aqueous cleavage of the Si-Ge bond of Si(OH)-Ge at a corner of a ten-atom cage cut from silicon and capped with H, as on a (111) face, with Si elsewhere (a cluster model of SiGe) by OH⁻, with 3 extra water molecules treated explicitly, 1 mol L⁻¹ etchant, direct pathway involving no adduct; ωB97M-V/SMD//B3LYP-D4 (remark: this method missed its lab check; the change with temperature is unreliable; ωB97M-V's barriers for Ge and SiGe are far above those from measured etch rates); activation free energy at 80 °C (largest rise from the reactants or any earlier minimum) 61.3 kJ/mol; log10 of the pseudo-first-order Eyring rate constant per bond in s⁻¹ at 80 °C and 1 mol/L etchant 3.8
o-HfO2 (Pca2_1), defect pair of a Sr dopant on a Hf site and the H interstitial, charge 0, spin 1/2, about C1 symmetry, nucleus: Hf with 7 O at 2.01 to 2.32 Å, 2.09 Å from the atom with the most spin; DD-PBE0 on HSE06 geometries (remark: this charge is never the stable one; the electron may be partly the host's own); site spin magnetisation (Voronoi-cell integration) -0.011 electrons
(111) face of bare silver, ordered monolayer of the phosphonic acid C6H7O3P (R-PO(OH)2 → RPO3H* + ½ H2, R = phenyl), grafting density 4.63 molecules/nm², 2 per simulation cell; rev-vdW-DF2 (remark: not checked against measurements); monolayer formation energy per molecule from the uncoated substrate and the vapor (negative values favorable) -1.47 eV; reaction energy per unit area relative to the uncoated surface and gas-phase molecules (negative = favorable) -6.8 eV/nm²; work function of the unfunctionalized surface 4.78 eV
adsorbate-free InP(111)A in its (2×2) phase, reaction CBr4(g) → CBr3* + Br* (dissociative adsorption; CBr3 goes to the P atom and Br to the In atom) at two bonded surface atoms (bare In and bare P), periodic surface cell, 1.80 nm²; rev-vdW-DF2//r2SCAN+rVV10 (remark: not checked against measurements); adsorption energy before reaction, E(adsorbed) − E(separated) -0.50 eV; reaction energy ΔE, separated reactants → product -1.13 eV
polar orthorhombic (Pca21) ZrO2 with Ho on 6.25% of the cation sites and compensating vacancies on 1.56% of the O sites, stress-free, one quasi-random Zr30Ho2O63 cell, single domain, axis 1 the long one and 3 along the polarization as counted from fluorite; r2SCAN+rVV10 (remark: not checked against measurements); stiffness coefficient C11 358 GPa; stiffness coefficient C22 373 GPa; stiffness coefficient C33 368 GPa; stiffness coefficient C23 124 GPa; stiffness coefficient C13 112 GPa; stiffness coefficient C12 145 GPa
Al3 Pd2 (P-3m1), free-standing 0.49 nm diameter [2-1-10] nanowire, periodic Al3Pd2 cell of 5 atoms, current parallel to the wire, at 300 K; PBEsol + non-self-consistent spin-orbit coupling on rescaled r2SCAN geometries (remark: not checked against measurements; partly reconstructed from the ideal cut); G_ball 3.00 G₀; G_ballistic/A 1.24 ×10¹⁵ S/m²; conductance per unit cross section relative to bulk in the ballistic limit 2.23; bulk-normalized conductivity (CRTA, same τ as bulk) 2.45
Nb1 Si2 (P6_222), free-standing 0.78 nm thick (10-11) film, 20-layer slab, Si-terminated on both sides, outermost Si–Si interlayer spacing 0.67 Å before relaxation, transport along [1-210] at 300 K, projected onto atomic spheres; DFT-r2SCAN (remark: partly reconstructed from the ideal cut); relative contribution of atomic layer 19 from the top (silicon) to the ballistic conductance 2.5 %; relative contribution of atomic layer 20 from the top (silicon) to the ballistic conductance 1.2 %
CH3OH* → CH3* + OH* on Mo(321) precovered with 10.8 F atoms/nm², cell cross-section 1.11 nm^2; rev-vdW-DF2 (remark: this method missed its lab check on clean surfaces' barriers; a structure isn't fully relaxed); activation barrier relative to the adsorbed reactant 1.14 eV; Ea of the reverse step, with the products adsorbed apart as the reference 2.09 eV; ETS − E(gas-phase reactant) 0.50 eV; ΔEa,app (covered − clean), with gas-phase reference states 0.75 eV
dissociation of adsorbed MoO2Cl2 into adsorbed MoO2Cl and adsorbed Cl on the Si-terminated (110) surface of Mo3Si precovered with 7.4 Cl per nm², cell cross-section 1.35 nm^2; harmonic transition-state theory on optB88-vdW//rev-vdW-DF2 (remark: the same calculation in rev-vdW-DF2 missed its lab check on clean surfaces' barriers; the barrier may be too high, as the path starts above the reactants' lowest state; the layer rearranges into a higher form than its reference, and a lower one may exist; the saddle is mainly another motion than the bond's breaking; may be too fast, as any rise to the separated fragments isn't counted); log10 of the probability of reaction per impinging gas molecule at 300 °C, provided the layer does not block it -11.9
reaction Ru(C6H6)* → Ru(cyclo[CCHCHCHCHCH])* + H* on Al/Ru-terminated RuAl(110); harmonic transition-state theory on rev-vdW-DF2 (remark: this method missed its lab check on barriers); log10 of the forward rate coefficient in s⁻¹ at 200 °C 5.2; log10 of the forward rate coefficient in s⁻¹ at 300 °C 6.5; log10 of the forward rate coefficient in s⁻¹ at 400 °C 7.4
Fe_3 on Si(100)-(2×1) fully terminated by H at one H per dimer atom, lowest-energy configuration found, surface reaction allowed; rev-vdW-DF2 (remark: the same calculation in r2SCAN+rVV10 missed its lab check; an atom lies within the surface; it reacts with the surface, and a lower structure may well be missing); −E_form per atom of the adsorbed cluster, relative to isolated adatoms (positive = stable) 0.24 eV; ΔE per atom relative to bulk metal 1.44 eV; mean adsorption energy per atom relative to free atoms (positive = exothermic) 3.60 eV
AlCpI2 adsorbed on Al-terminated NiAl(100); rev-vdW-DF2 (remark: an adsorbate's ring lies on the surface, and has nearly left its metal); shortest Al_ads–Al_surf distance 2.64 angstrom; shortest C–Al bond length between adsorbate and surface 2.03 angstrom; shortest I–Al bond length between adsorbate and surface 2.73 angstrom; longest carbon-carbon bond length in the adsorbate 1.57 angstrom; aluminum–carbon bond length in the adsorbate 2.00 angstrom; max. Al-I bond length (adsorbate) 2.80 angstrom